Simulation summary

surface step Ru(C2H5)* + H* → Ru* + C2H6* on the Ru(10-11) surface by rev-vdW-DF2 (remark: the saddle is only one stage's, and another may be higher; DFT didn't follow the whole path) => Ru-C separation at the saddle point for the dissociating bond 2.13 Å, C–H distance in the transition state, forming bond 1.57 Å, rigid-slab imaginary frequency at the first-order saddle point, given as a positive number 836 1/cm, net atomic Bader charges summed over the adsorbate in the transition state 0.04 e, ΔZPE‡ (forward) -0.01 eV